Relaxed structures from a DFT study of a Ga vacancy near the interface of HfO2 on GaN(0001)

They can include metastable forms and reference structures, such as a clean host or a free molecule. Learned potentials proposed many of the starting structures, and made any amorphous part.

A periodic cell (Ga149H8Hf72N150O146, charge +3), relaxed in HSE06:
525
Lattice="11.037 11.47 0 -11.92 11.47 0 0.3635 -0.1144 23.3649" pbc="T T T"
N -2.531 2.615 0.087
N 2.572 3.986 0.134
N -0.513 4.73 0.143
N -6.597 6.401 0.121
N 4.895 6.387 0.133
N 1.799 7.019 0.105
N -1.244 7.881 0.086
N -10.485 10.264 0.113
N 0.949 10.273 0.096
N -5.211 11.906 0.087
N 6.284 11.919 0.078
N -2.974 14.093 0.112
N -6.156 14.88 0.121
N 5.33 14.867 0.086
N 2.117 15.468 0.112
N 1.387 18.509 0.132
N -1.674 19.347 0.104
N 0.57 1.603 0.196
N -4.492 8.648 0.201
N 6.984 8.627 0.209
N -7.321 9.358 0.217
N 0.116 13.077 0.208
N -0.953 16.204 0.162
N -3.478 5.65 0.269
N -2.172 10.941 0.325
N 9.326 10.933 0.329
N -3.935 17.134 0.32
N -8.254 12.463 0.379
N 3.212 12.5 0.358
N 4.108 9.386 0.554
Ga 0.532 8.434 0.688
Ga -2.674 9.086 0.712
Ga 2.697 10.691 0.727
Ga 3.922 16.061 0.714
Ga 0.115 19.91 0.695
Ga -3.093 20.551 0.711
Ga -0.745 2.924 0.82
Ga -3.935 3.806 0.774
Ga 4.364 4.584 0.755
Ga 1.245 5.263 0.794
Ga -1.652 6.119 0.819
Ga 3.495 7.526 0.839
Ga -5.648 10.087 0.842
Ga 5.907 10.126 0.771
Ga -8.682 10.611 0.767
Ga -3.45 12.333 0.79
Ga 8.057 12.339 0.781
Ga -1.196 14.399 0.838
Ga -4.38 15.272 0.799
Ga 0.811 16.752 0.791
Ga -2.095 17.585 0.832
Ga -4.855 6.874 0.939
Ga -6.533 13.117 0.877
Ga 4.944 13.125 0.856
Ga -9.675 13.682 0.91
Ga 1.782 13.712 0.903
Ga 3.103 19.092 0.886
Ga 6.6 6.863 1.001
Ga -11.811 11.398 0.985
Ga -0.373 11.407 0.983
N 1.347 5.326 2.749
N 0.495 8.411 2.682
N -2.611 9.148 2.716
Ga 4.067 9.424 2.702
N 3.997 16.057 2.719
N 0.075 19.875 2.703
N -3.03 20.613 2.721
N -0.803 3.013 2.788
N -3.909 3.827 2.751
N 4.442 4.642 2.799
N -1.708 6.113 2.775
N -4.82 6.869 2.844
N -7.905 7.634 2.815
N 3.533 7.608 2.807
N -5.661 9.995 2.797
N 5.881 10.002 2.789
N -8.75 10.684 2.762
N 2.685 10.72 2.777
N 8.031 12.247 2.752
N -3.465 12.251 2.756
N -6.547 13.045 2.816
N 4.934 13.021 2.8
N -9.65 13.749 2.846
N 1.818 13.748 2.844
N -1.25 14.486 2.807
N -4.354 15.303 2.777
N 0.908 16.804 2.76
N -2.152 17.583 2.792
N 6.627 6.875 2.921
N -0.395 11.429 2.885
N -0.814 22.896 2.884
Ga -2.575 2.557 3.395
Ga 2.679 4.085 3.411
Ga -0.398 4.816 3.408
Ga -3.463 5.604 3.42
Ga 1.753 7.117 3.448
Ga -1.269 7.907 3.374
Ga -4.36 8.679 3.403
Ga 7.152 8.68 3.396
Ga -7.426 9.431 3.399
Ga 0.95 10.139 3.396
Ga -10.493 10.15 3.419
Ga -2.193 10.92 3.398
Ga 9.318 10.926 3.397
Ga -5.221 11.762 3.425
Ga 6.276 11.772 3.399
Ga -8.314 12.465 3.409
Ga 3.164 12.479 3.385
Ga -3.027 14.016 3.413
Ga -6.135 14.837 3.411
Ga 5.353 14.826 3.383
Ga 2.25 15.554 3.393
Ga -0.836 16.282 3.41
Ga -3.902 17.065 3.433
Ga 4.444 17.819 3.421
Ga 1.358 18.587 3.393
Ga -1.681 19.371 3.37
Ga 0.504 1.763 3.458
Ga 4.829 6.419 3.499
Ga 0.052 13.227 3.458
N 1.705 7.092 5.325
N 5.361 14.776 5.345
N -1.677 19.348 5.349
N 0.498 1.768 5.401
N 2.701 4.086 5.379
N -0.411 4.803 5.374
N -3.476 5.599 5.375
N -1.303 7.905 5.351
N 7.184 8.643 5.367
N -4.369 8.661 5.362
N -7.437 9.413 5.359
N 0.906 10.154 5.361
N -2.187 10.934 5.359
N 9.331 10.935 5.362
N -5.233 11.732 5.37
N 6.26 11.72 5.358
N -8.32 12.475 5.363
N 3.172 12.466 5.351
N 0.055 13.229 5.407
N -3.027 14.007 5.381
N 8.452 14.008 5.364
N -6.131 14.841 5.374
N 2.271 15.547 5.358
N -0.819 16.285 5.377
N -3.898 17.065 5.39
N 4.469 17.827 5.37
N 1.381 18.583 5.36
N 0.516 21.633 5.377
N 4.842 6.527 5.603
Ga 2.272 2.279 5.982
Ga -0.818 3.047 6.022
Ga -3.905 3.819 5.989
Ga 1.363 5.379 5.964
Ga -1.702 6.112 5.988
Ga -4.804 6.881 5.999
Ga 0.495 8.332 5.975
Ga -2.614 9.153 6.011
Ga -5.682 9.934 5.995
Ga -8.752 10.684 5.993
Ga 11.115 11.446 5.992
Ga -0.455 11.451 5.991
Ga -3.479 12.219 6.014
Ga 8.07 12.248 6.01
Ga -6.558 13.002 5.971
Ga 4.938 13.003 5.982
Ga 1.812 13.792 5.98
Ga -1.266 14.518 6.034
Ga -4.345 15.274 6.012
Ga 4.041 16.054 5.988
Ga 0.942 16.814 6.008
Ga -2.107 17.571 6.016
Ga 3.148 19.105 5.995
Ga 0.082 19.855 6.016
Ga -2.931 20.627 6.027
Ga 4.429 4.566 6.055
Ga 6.161 10.01 6.097
Ga 2.445 10.901 6.062
Ga -5.114 18.358 6.07
N 4.267 7.623 6.24
N 4.075 7.596 7.489
N 2.28 2.264 7.928
N -5.678 9.909 7.946
N 5.857 9.925 7.943
N -8.758 10.675 7.94
N 2.722 10.652 7.902
N -0.379 11.443 7.942
N 11.102 11.448 7.944
N -6.531 12.95 7.909
N 4.952 12.959 7.91
N 1.849 13.724 7.92
N 7.146 15.264 7.943
N 4.054 16.035 7.931
N -0.81 3.028 7.999
N 4.495 4.513 7.97
N 1.38 5.302 7.964
N -1.7 6.098 7.968
N -4.801 6.872 7.964
N 0.475 8.387 7.959
N -2.599 9.163 7.974
N 8.917 9.154 7.977
N -3.451 12.19 7.967
N 8.036 12.19 7.958
N -1.24 14.51 8.006
N -4.323 15.26 7.96
N 0.955 16.794 7.974
N -2.108 17.565 7.975
N -5.156 18.327 7.994
N 3.144 19.093 7.957
N 0.06 19.849 7.973
Ga 4.088 9.433 8.494
Ga -8.299 12.462 8.538
Ga 5.372 14.755 8.541
Ga 0.537 1.739 8.596
Ga 2.721 4.019 8.572
Ga -0.422 4.807 8.636
Ga -3.482 5.593 8.579
Ga 5.036 6.225 8.593
Ga -1.34 7.881 8.642
Ga -4.367 8.659 8.633
Ga -7.434 9.406 8.593
Ga 0.913 10.167 8.581
Ga -2.134 10.926 8.643
Ga 9.374 10.931 8.646
Ga -5.227 11.673 8.588
Ga 6.275 11.727 8.613
Ga 3.197 12.492 8.554
Ga 0.093 13.215 8.595
Ga -3.015 13.96 8.591
Ga 8.451 13.976 8.586
Ga -6.087 14.696 8.556
Ga 2.298 15.517 8.551
Ga -0.798 16.304 8.646
Ga -3.847 17.027 8.613
Ga 4.467 17.824 8.594
Ga 1.392 18.585 8.609
Ga 0.51 21.649 8.564
Ga 1.512 7.015 8.681
Ga 7.187 8.642 8.673
Ga -1.693 19.343 8.653
N 4.027 9.372 10.431
N 2.763 4.024 10.495
N -3.498 5.579 10.528
N 4.887 6.344 10.514
N -7.447 9.408 10.547
N 0.942 10.187 10.492
N -5.216 11.662 10.53
N 6.261 11.657 10.531
N -8.273 12.472 10.459
N 3.211 12.455 10.457
N 8.449 13.943 10.549
N -6.095 14.712 10.471
N 5.376 14.711 10.463
N 2.328 15.489 10.482
N -3.925 17.041 10.545
N 0.498 21.662 10.495
N 0.567 1.758 10.564
N -0.375 4.845 10.643
N 1.793 7.1 10.56
N -1.288 7.871 10.593
N -4.362 8.668 10.585
N 7.128 8.663 10.591
N -2.094 10.927 10.601
N 9.383 10.928 10.601
N 0.131 13.223 10.558
N -3.02 13.941 10.556
N 4.44 17.814 10.558
N 1.362 18.576 10.587
N -1.724 19.343 10.604
N -0.805 16.315 10.651
Ga 2.37 2.246 11.137
Ga -0.807 3.011 11.076
Ga 4.528 4.504 11.125
Ga -4.812 6.885 11.146
Ga 0.452 8.456 11.139
Ga -8.766 10.71 11.083
Ga 2.717 10.694 11.07
Ga 1.931 13.723 11.131
Ga -1.24 14.488 11.074
Ga -4.361 15.237 11.069
Ga 7.11 15.249 11.057
Ga 4.087 15.991 11.127
Ga 1.038 16.739 11.141
Ga 0.04 19.913 11.12
Ga 1.462 5.24 11.164
Ga 6.688 6.877 11.153
Ga 3.574 7.634 11.159
Ga 5.772 9.916 11.242
Ga -3.477 12.128 11.174
Ga 8.009 12.131 11.176
Ga -6.521 12.945 11.169
Ga 4.962 12.954 11.178
Ga 3.128 19.118 11.191
Ga -1.781 6.111 11.3
Ga -2.606 9.153 11.34
Ga -5.708 9.931 11.27
Ga -0.341 11.45 11.257
Ga 11.147 11.444 11.257
Ga -2.199 17.582 11.309
Ga 8.9 9.154 11.352
O 2.526 10.994 12.847
O -0.883 2.789 12.92
O 2.054 5.276 12.949
H -2.606 9.235 12.893
H 8.857 9.247 12.903
O -8.984 11.036 12.859
O -1.321 14.245 12.916
O -4.408 15.138 12.928
O 7.079 15.148 12.92
O -7.127 15.697 12.941
O 4.357 15.678 12.948
O 1.622 16.733 12.95
O 2.494 2.395 13.022
O -5.07 6.879 12.984
O 6.393 6.875 12.972
O 3.397 7.846 13.019
O 0.641 8.613 12.985
O -6.557 12.74 12.966
O 4.941 12.717 12.97
O 2.061 13.84 13.014
O 0.196 20.094 12.987
O 0.33 0.09 13.121
O -2.199 6.237 13.07
O -5.839 9.912 13.126
O 5.608 9.884 13.08
O -0.096 11.548 13.114
O -3.614 12.068 13.089
O 7.869 12.08 13.081
O -2.658 17.714 13.07
O 2.952 19.327 13.072
Hf 1.54 7.045 13.916
Hf -3.104 13.925 13.904
Hf 8.375 13.94 13.909
Hf 1.098 18.515 13.893
Hf 0.695 1.938 13.995
Hf 0.256 13.404 13.991
Hf -5.042 5.089 14.091
Hf -5.477 16.556 14.1
Hf -6.335 8.032 14.178
Hf 5.131 8.032 14.171
Hf -8.007 12.296 14.17
Hf 3.475 12.284 14.17
Hf -10.257 10.206 14.325
Hf 1.226 10.204 14.337
Hf 2.909 15.815 14.35
Hf 3.352 4.342 14.352
O 4.706 6.028 14.611
Hf -4.604 11.077 14.625
Hf 6.872 11.105 14.613
O 4.262 17.495 14.611
O -0.027 5.991 14.693
O -0.478 17.458 14.688
Hf -2.04 6.188 15.011
O -4.66 8.999 14.972
O 6.791 9.028 14.963
O -2.95 15.564 15.043
Hf -2.488 17.657 15.009
O -2.5 4.096 15.06
O 1.442 12.267 15.136
O 1.486 3.423 15.204
O 3.081 10.448 15.16
O -8.405 10.455 15.159
O -10.047 12.281 15.152
O 1.04 14.885 15.197
O -1.023 1.845 15.37
O 2.432 5.922 15.432
O -1.461 13.307 15.357
O 3.532 13.992 15.449
O 1.973 17.392 15.43
O 1.445 8.299 15.475
O -6.359 11.855 15.545
O -4.179 13.167 15.502
O 7.279 13.16 15.479
O -7.95 14.003 15.453
O 0.992 19.76 15.471
O -4.037 6.29 15.558
O 5.117 11.839 15.553
O -4.49 17.763 15.552
O -0.15 10.17 15.798
O -5.907 15.556 15.784
O 5.576 15.555 15.78
O -0.609 21.643 15.78
O -2.939 10.728 15.867
O 8.525 10.746 15.864
O -7.195 8.377 16.097
O 4.279 8.365 16.099
O -1.778 7.942 16.225
O -2.238 19.42 16.21
Hf 0.711 4.96 16.339
Hf 0.256 16.428 16.332
Hf 7.829 8.875 16.639
Hf -3.637 8.853 16.653
Hf -1.212 11.649 16.674
Hf 10.275 11.657 16.682
Hf -5.904 13.682 16.705
Hf 5.575 13.686 16.702
Hf -7.294 10.383 16.846
Hf -2.087 3.154 16.911
O -1.473 5.277 16.855
Hf 4.18 10.367 16.861
Hf -2.549 14.612 16.891
O -1.95 16.737 16.851
Hf 2.996 7.113 17.038
Hf -9.391 13.683 17.046
Hf 2.093 13.682 17.046
Hf 2.548 18.598 17.008
O -5.25 10.158 17.124
Hf -0.445 20.065 17.136
Hf 0.009 8.589 17.172
O 6.22 10.146 17.154
O 4.661 5.866 17.345
O 4.213 17.333 17.313
O 2.447 4.357 17.366
Hf -4.797 5.455 17.409
O 1.993 15.815 17.353
Hf -5.232 16.922 17.421
O 0.842 1.219 17.55
O 0.782 6.612 17.503
O 0.399 12.697 17.535
O 0.263 18.073 17.519
O -0.088 3.627 17.635
O -4.379 14.907 17.569
O 7.108 14.913 17.564
O -0.554 15.108 17.635
O -8.379 11.979 17.704
O 3.112 11.981 17.709
O -4.569 7.492 17.884
O 6.947 7.491 17.879
O 2.104 8.901 17.873
O 1.618 20.364 17.853
O -2.115 12.918 18.026
O 9.368 12.918 18.037
O -7.496 14.28 18.106
O 3.985 14.288 18.103
O -0.845 10.202 18.181
O -1.272 21.664 18.181
O -5.815 12.376 18.353
O 5.688 12.39 18.358
O -3.285 9.562 18.659
O 8.216 9.576 18.657
Hf 3.844 4.699 18.812
O -3.062 5.795 18.816
O -7.067 9.836 18.836
Hf 3.391 16.198 18.793
O -3.513 17.228 18.825
Hf -1.097 5.621 18.869
O 4.427 9.868 18.871
Hf -1.54 17.063 18.861
O 3.118 6.732 19.142
O -1 7.646 19.106
Hf -5.107 10.549 19.149
O 2.628 18.186 19.074
O -1.587 19.095 19.139
Hf 0.055 2.268 19.203
Hf 6.392 10.562 19.166
Hf -0.395 13.734 19.188
O -6.043 16.28 19.249
O 5.43 16.306 19.237
O 2.137 2.737 19.337
O 1.684 14.206 19.325
O -1.41 3.717 19.646
Hf -7.605 12.575 19.621
Hf 3.904 12.602 19.614
Hf -3.594 7.58 19.711
Hf -8.639 8.929 19.71
Hf 2.872 8.947 19.744
O -1.855 15.178 19.659
Hf -3.938 19.06 19.662
Hf -1.839 10.463 19.936
Hf 9.662 10.477 19.947
O -0.07 0.565 20.315
O -9.127 10.733 20.343
O -0.54 12.035 20.298
O -5.055 8.901 20.424
O 6.463 8.881 20.409
O 2.322 10.723 20.364
O -3.565 11.609 20.419
O 7.93 11.634 20.423
O -6.21 11.498 20.735
O 5.29 11.523 20.747
O -6.381 13.941 20.715
O 5.109 13.968 20.695
O 1.359 5.114 20.761
O 1.357 7.908 20.836
O 0.907 16.589 20.763
O 0.891 19.356 20.824
O 3.461 16.177 20.947
O 3.91 4.693 20.963
O -2.442 8.723 20.972
O -2.884 20.229 21.019
O -1.411 5.901 21.062
O -7.499 7.942 21.133
Hf 5.713 15.878 21.146
O -1.862 17.355 21.089
O -4.608 6.456 21.18
O -0.332 9.871 21.242
Hf -5.756 15.819 21.152
O -5.006 17.902 21.167
O -0.744 21.33 21.235
O 0.196 2.851 21.297
Hf -0.635 7.833 21.282
O 4.005 8.008 21.256
O -8.97 12.95 21.343
O 2.51 12.952 21.333
O -0.24 14.307 21.298
O -3.989 14.839 21.295
O 7.488 14.882 21.276
Hf -1.093 19.295 21.301
Hf 2.142 3.341 21.448
Hf 2.641 6.441 21.377
Hf 1.701 14.819 21.419
Hf 2.188 17.913 21.415
Hf -4.828 12.762 21.485
Hf 6.669 12.82 21.47
Hf -10.473 11.415 21.611
Hf 0.968 11.438 21.595
Hf -1.481 3.93 21.675
Hf -1.92 15.382 21.683
Hf 5.867 7.929 22.011
Hf -5.715 8.031 22.063
H -3.218 5.769 22.644
H -1.703 10.829 22.681
H 9.799 10.821 22.685
H -7.948 12.458 22.727
H 3.5 12.514 22.707
H -3.675 17.246 22.693
